Computed values

MoRu3 (Pmm2, #25), +1% [010] uniaxial strain / DFT (PBEsol) / atomic volume: 13.8 Å^3/atom
Gd3AlO (P-4m2, #115) / HSE12s / atomic volume: 22.0 Å^3/atom